Calculated properties

LC-ωPBE run on SiBi4Te7 in P-3m1, +1.5% biaxial strain in the (0001) plane, other dimensions held finished: theoretical E_gap = 4.63 eV
rMS-RPBEl run on GaAlIn2P2As2 in P2, No. 3 finished: theoretical E_gap = 1.07 eV
rev-vdW-DF2 run on cyclododecasulfur (elemental sulfur) finished: theoretical E_gap = 1.94 eV [measured: S (Fddd): band gap = 2.5 eV]
r2SCAN+rVV10+SOC run on CCl3F3Si in C2/m finished: theoretical E_gap = 6.77 eV
DFT-PBEsol run on L10 CoPt in P4/mmm, -2.25% biaxial strain in the (001) plane finished: theoretical E_gap = 0.00 eV [measured: unstrained CoPt (phase not stated): band gap = 0 eV (metallic, no gap)]
DSH run on HgPb2O2Cl2 in C2/m, No. 12, biaxially strained by +2.4% in the (010) plane, cell otherwise fixed finished: theoretical E_gap = 4.09 eV
DFT (r2SCAN) run on TiMg6S8 in Fm-3m, No. 225 finished: theoretical E_gap = 1.47 eV
LAK run on CaSbO3 in R-3, +4.5% shear strain between [11-20] and [0001] finished: theoretical E_gap = 2.20 eV
WC run on Sr2CaPBi in P4/mmm, No. 123, under 6 GPa pressure (remark: doubtful: the gap is so narrow that the bands may be crossed or inverted) finished: theoretical E_gap = 0.03 eV
HSE03 run on Cu2SrO4 in I4_1/a, No. 88 finished: theoretical E_gap = 1.98 eV
EV93 run on CaV2O6 in P4/mmm, on the lattice of CaTa2O6 (remark: doubtful: the gap is so narrow that the bands may be crossed or inverted) finished: theoretical E_gap = 0.09 eV
DD-RSH-CAM run on AgPbOBr in P4/nmm, at 4 GPa finished: theoretical E_gap = 2.21 eV
r2SCAN0 run on PS in P-3m1 finished: theoretical E_gap = 1.15 eV
DFT (r2SCAN) run on Hg2Mg2S3Te in P4mm finished: theoretical E_gap = 0.00 eV
hybrid DFT (HSE06) run on CuMn4Hf5 in P4/mmm, No. 123 finished: theoretical E_gap = 0.00 eV
DFT-PBEsol run on Ga2NiRh3 in P-3m1, No. 164, uniaxially strained by -3% along [1-100], zero transverse strain finished: theoretical E_gap = 0.00 eV